Calculated properties

| Formula | Space group | System | Functional | Remark | Result |
|---|---|---|---|---|---|
| Tb2Ir2Ge | C2/c | (101) surface | r2SCAN | - | work function φ 3.62 eV |
| cubic V6IrAl | Pm-3, cubic | - | r2SCAN | - | smallest principal plasma frequency 3.00 eV; maximum directional plasma frequency ωp,max 3.00 eV; intraband plasma frequency for a-axis polarisation 3.00 eV; unscreened plasma frequency along b 3.00 eV; c-axis plasma frequency 3.00 eV; square root of the Fermi-surface average of v_F² 2.30 10⁵ m/s |
| orthorhombic Ca3GaAs3 | Pnma, orthorhombic | - | DD-RSH-CAM with spin-orbit coupling | - | calculated band gap Eg 1.05 eV |
| orthorhombic ZrTi4N6 | Cmcm, orthorhombic | - | r2SCAN | - | bulk modulus B0 264 GPa |
| Na2CeCu2Te4 | C2/m | - | r²SCAN+rVV10 | - | volume 27.3 A^3/atom |
| tetragonal Ca2Pt7InP3(116) | I-4m2, tetragonal | - | r2SCAN | on (116), next to Ca and P | ΔE‡_diss(O2*, r²SCAN) 0.24 eV |
| orthorhombic ScHfSi2 | Amm2, orthorhombic | - | r²SCAN, for its lowest face | - | specific surface energy 1.49 J m-2; work function 4.13 eV |
| orthorhombic CaSc2O4 | Pnma, orthorhombic | - | r2SCAN | - | elongation ratio of the Wulff shape 1.06; equilibrium crystal shape (ECS) flatness 1.095; area fraction of the dominant facet family in the Wulff shape 35 %; area-weighted mean surface energy from the Wulff construction 1.39 J m-2; formation energy of a 5 nm nanoparticle -3.561 eV per atom; equilibrium morphology sphericity 0.93 |
| Dy2MgSi2 | P4/mbm | (201) surface | r2SCAN | - | surface energy γ 1.35 J m-2 |
| triclinic Sr24ZnIr7O48 | P-1, triclinic | - | r2SCAN | - | elastic shear modulus 44 GPa; E 115 GPa |
| hexagonal HfZr4N | P63/mmc, hexagonal | - | r2SCAN | - | volume 19.8 A^3/atom |
| antiperovskite Fe3RhN | - | - | r2SCAN | - | formation energy per atom -0.14 eV per atom |
| trigonal GaGeO3 | P-31m, trigonal | - | the study of doping limits (r²SCAN, against HSE06's band edges) | - | n-type doping limit below the conduction band minimum 0.68 eV; p-type doping limit above the VBM 2.26 eV; lower of the n-type and p-type doping limits 0.68 eV |
| trigonal Al2WO6 | P-31m, trigonal | - | r2SCAN | - | elastic shear modulus 185 GPa; E 452 GPa |
| CrB-type TaB(111) | - | - | the study of adsorption in BEEF-vdW (on RPBE's structures) | - | BEEF-vdW ensemble uncertainty in the O adsorption energy 0.18 eV |
| hexagonal SrZnOTe | P63mc, hexagonal | - | HSE06+D3 | - | calculated direct band gap 3.06 eV; calculated electronic band gap Eg with SOC included 2.77 eV; ρ 5.49 g/cm^3; energy above the convex hull of competing phases -9 meV per atom |
| tetragonal Li2BaS2 | I4/mmm, tetragonal | - | HSE06 | - | calculated direct band gap 2.93 eV |
| Mg32MoPt16Sn15 | P1 | - | r2SCAN | - | elastic shear modulus 38 GPa; E 101 GPa |
| orthorhombic Ba2Sc2O5 | Pbam, orthorhombic | - | r²SCAN+rVV10 | - | magnetic moment 0.00 μB/atom |
| Hf3Al4C6 | R-3m | - | r2SCAN | - | formation energy per atom -0.62 eV per atom |
| monoclinic Cs2W(O2)4 | P21/c, monoclinic | - | r²SCAN+rVV10 | - | elastic shear modulus 10 GPa; E 26 GPa |
| Ga5P3Te3 | Pmm2 | - | HSE06 | - | calculated band gap Eg 0.34 eV |
| trigonal ordered Mg0.2Cd0.8O | P3m1, trigonal | - | r2SCAN | - | energy of the next band above the CBM at the same k-point, relative to the CBM 0.72 eV; smallest energy separation to the next band among states near the valence band maximum 0.00 eV; lowest hole effective mass in any crystal direction 1.48 m_e; energy separation between the VBM and the opposite-spin valence band edge 0.00 eV; separation ΔE between the top valence band and the next lower band at the hole band edge 0.00 eV |
| AgHg2GaTe4 | I-42m | - | r²SCAN+rVV10 | - | ρ 6.98 g/cm^3; energy above the convex hull of competing phases 3 meV per atom; cohesive energy Ec 2.44 eV per atom |